DFT results

Task: estimate the DFT-HSE06 result for the Mn_Ga–In_Ga complex in wurtzite GaN (charge 0, spin 2, about Cs symmetry, nucleus: Ga with 4 N at 1.94 Å, 3.26 Å from the atom with the most spin, mean of 2 alike) (remark: the isotropic part lacks core polarization).
Answer: gallium-69 hyperfine parameter along the principal axis of weakest coupling 9.16 MHz, ⁶⁹Ga principal hyperfine coupling constant (second largest in magnitude) 9.96 MHz and largest-magnitude principal value of the ⁶⁹Ga hyperfine tensor 11.7 MHz

Q: What does DFT-HSE06 give for the O_As–N_As complex in zinc-blende GaAs (space group No. 216) (charge 0, spin 1/2, about Cs symmetry, nucleus: Ga with 4 As at 2.45 to 2.46 Å, 4.06 Å from the atom with the most spin, mean of 2 alike) (remark: this charge is never the stable one; the isotropic part lacks core polarization)?
A: The gallium-69 hyperfine parameter along the principal axis of weakest coupling is 77.3 MHz, the ⁶⁹Ga principal hyperfine coupling constant (second largest in magnitude) is 79.0 MHz and the largest-magnitude principal value of the ⁶⁹Ga hyperfine tensor is 93.8 MHz.